compound; symmetry; system; theory; result
IrPtGeSi; Pmc21; -; MACE-MPA-0 (machine-learned potential); softest optical mode frequency at q = 0 (negative if unstable) 45.62 1/cm
Sn2GeSiO8; Imm2; -; PBE; "orientationally averaged electronic relative permittivity εr,∞ 4.402; directionally averaged long-wavelength refractive index 2.098"
InAl4Sb5(11-20); R3m; 4.5 Å thick layer; r2SCAN; ionisation energy 5.30 eV
anhydrite (CaSO4); Cmcm; (0 0 1) face, 7.0 Å thick layer; HSE06; calculated smallest direct gap 7.748 eV